Simulation summary

| Crystal | Case | Method | Remark | Ev of HfS2 (vacuum level below the polar layer set to zero) [eV] | Conduction band discontinuity, Ec(HfS2) − Ec(polar layer) [eV] | Vacuum-aligned CBM of HfS2 (vacuum reference below the polar layer) [eV] |
|---|---|---|---|---|---|---|
| single-layer HfS2 stacked on polar single-layer Ga2S3 with the α-In2Se3 structure | 1×1 on 1×1 supercell, polar layer strained to match, polarization pointing away from HfS2, which sits on the sixfold-coordinated side | optB86b-vdW | not checked against measurements | -5.092 | -0.192 | -3.964 |